First-principles data

formula  space group  theory  result
Ag4(SO4)Te  P213  hybrid DFT (HSE06)  computed least direct gap 1.89 eV; computed band gap with spin-orbit coupling 1.73 eV; computed least direct gap with spin-orbit coupling 1.81 eV
ScMgZn3  Cmcm  DFT (r2SCAN)  shear modulus 44.5 GPa; Young's modulus 111 GPa; Poisson ratio 0.25; density 5.08 g/cm³; hydrostatic bulk modulus 70.8 GPa; universal anisotropy index 0.53
Ba2Pd4Sn3Bi  P-4m2  DFT (r2SCAN)  volume 25 Å³/atom
Hf3ZrO  Cm  DFT (r2SCAN)  formation energy -1.1 eV/atom
C18H15Cl6NO5  P1  r²SCAN+rVV10  nearest neighbours (C–Cl) 1.72 Å
C18H15Cl3N2Zn  P-1  r²SCAN + spin-orbit coupling  valence spin splitting 0.00 meV; valence spin splitting coefficient α 0.00 eV Å; conduction spin splitting 0.00 meV; conduction spin splitting coefficient α 0.00 eV Å
Mo2PdPt3  Pmm2  DFT (r2SCAN)  elastic constant (C11) 482 GPa; elastic constant (C12) 226 GPa; elastic constant (C13) 128 GPa; elastic constant (C22) 420 GPa; elastic constant (C23) 215 GPa; elastic constant (C33) 497 GPa
ZnCrO4  P21/c  DFT (r2SCAN)  elastic constant (C11) 94.2 GPa; elastic constant (C12) 43.1 GPa; elastic constant (C13) 49.4 GPa; elastic constant (C22) 107 GPa; elastic constant (C23) 31.9 GPa; elastic constant (C33) 72.5 GPa
KCr(C2O4)2·2H2O  C2/m  r²SCAN+U shifted to the HSE06 gap  refractive index at long wavelengths 1.59; electronic permittivity 2.52; refractive index at 589 nm 1.61; birefringence at long wavelengths 0.317; birefringence at 589 nm 0.342; Abbe number 42
Rb2TiTeO6  R3  DFT (r2SCAN)  energy above hull 9 meV/atom; cohesive energy 4.62 eV/atom; density 4.61 g/cm³; formation energy with spin-orbit coupling -2.069 eV/atom
Mn7ZnN2  P4/mmm  DFT (r2SCAN)  quadrupole coupling size (N) 0.539 MHz; highest NQR line (N) 0.404 MHz
La3Ni2PtZn3  P-62m  DFT (r2SCAN)  states at the Fermi level 0.71 per eV per atom